Computed values

## near-interface H interstitial in GeO2/Ge(111), Δz = 6.2 Å into Ge from interface 1, 2 Ge bonded in the +1 state, 1 Ge in the -1 state
DFT (r2SCAN) results
remark: one site in one model; the same calculation in HSE06 missed its lab check
+1/-1 CTL with respect to the VBM of Ge: 0.16 eV

## the aqueous cleavage of the Si-N bond of Si(NHSiH3)2(NH2)-NHSiH3 (a cluster model of silicon nitride) by acid hydrolysis with H3O⁺, 3 further explicit waters, etchant at 1 mol/L, an alternative to the lowest path found, associative path
LC-ωPBE-D3(BJ)/SMD//B3LYP-D4 results
remark: this method missed its lab check; rough, as a constrained structure stands in for a saddle; ωB97M-V's Si-N barriers are far below those from measured etch rates
effective activation Gibbs energy at 25 °C (maximum rise above the lowest preceding minimum, reactants included): 30.6 kJ/mol

## SiO2 on a 4H-SiC(11-20) substrate, Si atom (bonded to 1 O at 1.82 Å and 3 C at 1.85 to 1.86 Å; 1.9 Å from the defect's centre; 2.3 Å into the 4H-SiC from the interface) at a C vacancy (charge 0; 2.2 Å into the 4H-SiC from the interface) in a stack
HSE06 ΔSCF results
remark: atoms' shifts narrowly missed their lab check; one small model of the interface; atoms move off their sites; the frozen core made Si's shifts 12% too large in test molecules
Si 2p BE shift vs. the same atom without the defect: 1.10 eV

## Mo(N(CH3)2)4 adsorbed on Mo(321) precovered with 5.4 CH3 per nm², in-plane cell area 1.67 nm²
optB88-vdW//rev-vdW-DF2 results
remark: the same calculation in rev-vdW-DF2 missed its lab check on clean surfaces; the layer rearranges into a higher form than its reference, and a lower one may exist; an adsorbed state may be short-lived; the search may have missed a lower arrangement of the layer
weakening of adsorption relative to the clean surface (positive if weaker): 2.03 eV

## silicon, complex formed by tin at a substitutional site and a copper interstitial, total spin moment of 0 μB in the +1 charge state and 1 μB in the 0 charge state
DD-r2SCAN results
remark: such values missed their lab check
free-to-bound emission linewidth at 0 K (electron capture in charge state +1): 0.04 eV
free-to-bound emission linewidth at 0 K (hole capture in charge state 0): 0.04 eV

## amorphous InGaZnO_x (In/Ga/Zn molar ratio 1/1/4), Zn atom (bonded to 4 O; 2.50 Å from the defect) at interstitial H (charge -1; as a hydroxyl; nearest metals Zn at 2.5 Å, Zn at 2.5 Å, Zn at 2.5 Å, Zn at 2.8 Å and Ga at 3.2 Å)
HSE06 on r2SCAN geometries results
remark: such values missed their lab check; a learned potential made the glass; it may ionize in a larger cell; metals trap two of the electrons, and in HSE06 such forms are almost never as stable as charge +1; the sign means little, as η is near 1
electric quadrupole interaction constant C_Q(⁶⁷Zn): -15.9 MHz

## reaction Ru(C2H5)Cp(CO)2* + O* → Ru(cyclo[CCHCHCHCH])(C2H5)(CO)2* + OH* on Ru(0001) precovered with 5.0 O per nm², in-plane cell area 1.59 nm²
harmonic transition-state theory on RPBE//rev-vdW-DF2 results
remark: may be too fast, as any rise to the separated fragments isn't counted
200 °C forward rate constant per site at unit coverages, log10(k/s⁻¹): 2.3

## ZnSnO3 in non-crystalline form, reaction Zn-O + H2 → Zn-H + H-O of one molecule with one Zn-O bond, averaged over 3 representative bonds
PBE0-D3(BJ) on r2SCAN+rVV10 geometries results
remark: barely checked against measurements; a learned potential made the glass; probably about 0.2 eV too low, to judge by coupled cluster on molecules; the search is unsure in glasses with a metal; reducing the cations instead may be far more favourable; at some sites the attacked bond doesn't fully break; a higher saddle may lie on the way; at some sites a higher saddle may lie on the way; at some sites the energy may include a settling of the glass
E(TS) − E(free molecule) − E(empty glass): 1.73 eV

## F-43m BAs with [S_As] = 2.3×10²¹ cm⁻³ (6.25% of As sites), non-SOC calculation, ordered array of neutral impurities, host at its undoped r2SCAN lattice constants
DFT (r2SCAN) results
remark: not checked against measurements; the Fermi level is uncertain
electron Fermi energy referenced to the conduction band edge: 0.416 eV

## Br/Ge(100)-(2×1) with Br-Ge-Ge-Br dimers, etch step (*Ge)2(*GeBr)GeBr + H(g) → (*Ge)(*GeBr)GeHBr + *Ge• (H• breaking the Ge-Ge back bond), simulation cell of 1.28 nm²
rev-vdW-DF2//r2SCAN+rVV10 results
remark: not checked against measurements
reactant adsorption energy (negative if bound): -0.09 eV
E(product) − E(separated reactants): -1.10 eV

## polar orthorhombic Hf0.5Zr0.5O2 with Sn substituting for 6.25% of the cations, (111) layer biaxially strained by +2%, one Hf15Zr15Sn2O64 quasirandom cell, no configurational averaging
r2SCAN+rVV10 results
cell volume per cation: 34.33 Å3
d_polar, anion average, referenced to fluorite sites: 0.248 angstrom
σ∥ (mean in-plane stress, tensile positive): 5.8 GPa

## H interstitial in amorphous In-Sn-Zn-O (In:Sn:Zn = 3:1:2), Fermi energy at EC, chemical potential set by ½H2
HISS results
remark: a learned potential made the glass; not checked against measurements
site-to-site variation (standard deviation) of ΔHf for the defect with charge +1: 0.21 eV
site-to-site spread (1σ) in the formation energy of the -1 state with only the hydride counted for the -1 state: 0.31 eV

## amorphous In-Ga-Zn oxide (In:Ga:Zn = 1:3:6), O atom (bonded to 2 Ga and 1 Zn; 3.69 Å from the defect) at an O vacancy holding two H (charge +2; as one H on metal and a hydroxyl; the missing O was bonded to 4 Zn; nearest metals Zn at 1.8 Å, Zn at 2.1 Å, Zn at 2.7 Å, Zn at 2.9 Å and Ga at 3.5 Å)
HSE06 on r2SCAN geometries results
remark: such values missed their lab check; a learned potential made the glass
C_Q(¹⁷O): 5.43 MHz

## Al(CH3CH(CH2)CH3)3Cl* → Al(CH3CH(CH2)CH3)2Cl* + CH3CH(CH2)CH3* on the Al-terminated NiAl(100) surface
optB88-vdW//rev-vdW-DF2 results
remark: this method puts whole depositions too far uphill
reaction energy at infinite separation of the adsorbed species: -1.05 eV

## initially bare anatase TiO2(001), after adsorbing 10.9 HCl per nm², 1.28 nm² cell
r2SCAN+rVV10 results
remark: a rebuilt layer, which a real surface needn't reach; the starting surface has a lower form
average Bader charge on added Cl atoms coordinated to 1 Ti: -0.56 e
average Cl–Ti bond length of added Cl bonded to 1 Ti: 2.300 angstrom

## baddeleyite (zirconia), manganese-for-zirconium substitution, charge -2, spin 5/2, about C1 symmetry, nucleus: O with 3 Zr at 2.10 to 2.19 Å and 1 Mn at 2.45 Å, 2.45 Å from the atom with the most spin
DD-PBE0 on HSE06 geometries results
a_iso(¹⁷O): -4.81 MHz
¹⁷O dipolar hyperfine coupling T (A∥ = a_iso + 2T): -1.06 MHz
¹⁷O nuclear quadrupole coupling e²Qq/h: 1.40 MHz
spin density integrated over the atom's Voronoi cell: 0.030 electrons

## α-cristobalite SiO2(101) with 4.9 single silanols per nm², reaction Ta-O-H* + ZnEt2 → Ta-O-ZnEt* + C2H6 (next cycle's ligand exchange; following O-H* + TaCl5 → O-TaCl4* + HCl and then O-TaCl4* + H2O → O-TaCl3(OH)* + HCl and then O-TaCl3(OH)* + H2O → O-TaCl2(OH)2* + HCl and then O-TaCl2(OH)2* + H2O → O-TaCl(OH)3* + HCl and then O-TaCl(OH)3* + H2O → O-Ta(OH)4* + HCl; the grafted Ta is bonded to one O and one OH of the surface), 1.63 nm² cell
HSE06-D3(BJ)//r2SCAN+rVV10 results
remark: not checked against measurements
reactant adsorption energy (negative if bound): -0.76 eV
reaction energy from separated reactants to separated products: -1.67 eV
pre-desorption reaction energy E_rxn (vs. separated reactants): -1.80 eV
desorption energy of the gas-phase product: 0.13 eV

## MgO in Fm-3m, N on O's site next to Ti on Mg's site, charge 0, spin 1/2, about C4v symmetry, nucleus: O with 6 Mg at 2.09 to 2.10 Å, 4.71 Å from the atom with the most spin, mean of 8 alike
r2SCAN on HSE06 geometries results
remark: in a test radical the isotropic part was over 25% off the all-electron value
a_iso(¹⁷O): -0.67 MHz
¹⁷O dipolar hyperfine coupling T (A∥ = a_iso + 2T): -0.18 MHz

## previously adsorbate-free (111) face of Cu2O loaded with 0.8 HCl per square nanometer, surface area of 1.24 nm² per cell
RPBE//r2SCAN+rVV10 results
remark: a rebuilt layer, which a real surface needn't reach; its electronic state is in doubt
ΔE_vac vs. the unmodified surface (referenced to the potential deep in the slab): 0.08 eV

## gas-phase Mo(CO)5···SiH(OSiH3)3 prereaction complex leading to MoH(Si(OSiH3)3)(CO)5, singlet; second reactant: a molecular model of a hydride; surface modeled: silica
PBE0-D3(BJ)//ωB97X-D3(BJ) results
remark: not checked against measurements
H_rel (298 K, separated reactants as zero): -82.4 kJ/mol

## interstitial H in the near-interface region of the HfO2/GaN(0001) system, depth 2.4 Å in GaN from interface 2 (N-polar (000-1) GaN/HfO2), q = +1: bonded to 1 N, q = -1: bonded to 3 Ga
HISS results
remark: one site in one model; its depth differs with its charge; the same calculation in HSE06 missed its lab check
ε(+1/-1) − E_VBM, GaN: 3.99 eV

## cubic Y2O3 in Ia-3, Ge on Y's site next to N on O's site, charge +1, spin 1/2, on the Y site with 6 O at a mean 2.28 Å, about C1 symmetry, nucleus: O with 3 Y at 2.18 to 2.22 Å, 2.75 Å from the atom with the most spin
r2SCAN on HSE06 geometries results
¹⁷O nuclear quadrupole coupling e²Qq/h: -1.27 MHz
spin density integrated over the atom's Voronoi cell: 0.084 electrons

## amorphous Si3N4 with 4.3 NH2 and 4.3 NH per nm², etch step (*N)3SiF + HCl(g) → (*N)2SiClF + *NH (HCl breaking the Si-N back bond), at the Si that starts bonded to F at 1.61, N at 1.74, N at 1.74 and N at 1.75 Å, whose 1.74 Å bond breaks, 1.16 nm² cell
rev-vdW-DF2//r2SCAN+rVV10 results
remark: r2SCAN+rVV10 missed its lab check on barriers; a higher saddle may lie on the way; its edge-sharing tetrahedra may be unusually reactive; one patch of a glass that a learned potential made; one site of one small amorphous model; the saddle covers only a later part of the step; the surface is metastable, as it has a lower form
energy of the transition state with respect to the infinitely separated reactants: 1.18 eV

## tetragonal tungsten disilicide in No. 139, scandium-for-silicon substitution, rich limits from the elemental reference phases or the onset of spontaneous vacancy formation, neglecting secondary compound phases
optB86b-vdW on r2SCAN geometries results
remark: not checked against measurements; may not be converged with the cell's size
defect formation energy of dissolved Sc, W-rich chemical potentials, bulk Sc reference: 0.56 eV
defect formation energy of dissolved Sc, Si-rich chemical potentials, bulk Sc reference: 1.02 eV

## substrate-free HfO2 film with a thickness of 6 cation layers, cut parallel to the (010) plane of the polar Pca21 crystal, polar axis c, bare 2×1 supercell (53 Å²), 2 La_Hf and 1 V_O in the middle layers
PBEsol on r2SCAN+rVV10 geometries results
remark: not checked against measurements; includes the doped film's leaving its phase
solution energy E_sol of La from hexagonal La2O3, with release of monoclinic HfO2: -0.429 eV per La

## orthorhombic dimolybdenum carbide in No. 60, osmium-for-carbon substitution
RPBE on r2SCAN geometries results
remark: not checked against measurements
heat of solution of osmium (references: bulk Os, diamond-phase carbon): 5.52 eV

## gaseous Mo(CH2CHCH2)3(SiH3)
ωB97X-D3(BJ) results
permanent electric dipole moment (μ): 2.36 D

## HfZrO4 in Pc, C on O's site next to Ga on Hf's site, polar orthorhombic phase, Hf and Zr in alternate (001) planes, charge +1, on the O site with 2 Hf at 2.12 to 2.24 Å and 2 Zr at 2.15 to 2.26 Å, atom: Ga with 4 O at 1.86 to 2.05 Å and 1 C at 1.93 Å, part of the defect
DFT (r2SCAN) results
Ga Bader charge q (ground state): 1.75 e

## V2N in P-31m, dissolved Mo, rich limits set by the pure elements or spontaneous vacancies, ignoring other compounds
DFT (r2SCAN) results
remark: not checked against measurements
Q_int (equilibrium, V-rich, from the most stable site): 6.43 eV
Q_int (equilibrium, N-rich, from the most stable site): 8.07 eV

## hydroxylated wurtzite ZnO(0001), with 5.6 bridging OH per nm², surface O atom (bonded to 2 Zn, and to Sn of the adsorbate; 0.2 Å above the adsorbate-free surface's top heavy atom) beside the adsorbed product of the step O-SnMe3* + H2O → O-SnMe2(OH)* + CH4 (earlier: SnMe4 binds at O-H and loses Me as CH4), coverage 0.92 per nm²
PBEsol ΔSCF on r2SCAN+rVV10 geometries results
remark: its lab check passed, but had no case like this; the slab has an unscreened polarization field; the slab's own field lowers the top's lines by roughly 0.2 eV against the substrate's; the product may have lower forms
binding energy Eb of the oxygen 1s level with respect to the vacuum level of the surface without adsorbates (calibrated to one measured line): 533.33 eV
EB(O 1s) − EB(substrate O 1s): -0.19 eV

## C-doped m-HfO2 (P21/c), 1.56% of anion sites substituted, with 1.56% compensating O vacancies, unstrained Hf32CO62 supercell
r2SCAN+rVV10 results
mean Born effective charge on Hf atoms: 5.10 e
mean Born effective charge on O atoms: -2.58 e
mean Born effective charge on C atoms: -3.32 e

## silicon-rich hydrogenated amorphous silicon nitride (SiN:H) with 13% H (modelled as Si52N56H16), one N2 molecule, at one cell's lowest site, centred 2.39 Å from the nearest atom of the undisturbed glass, closest contact N to H 2.32 Å
rev-vdW-DF2 on r2SCAN+rVV10 geometries results
remark: not checked against measurements; the glass is a bond-switching model; for the intact gas, which may also react with the glass
E(host + dissolved gas) − E(host) − E(free gas): 0.04 eV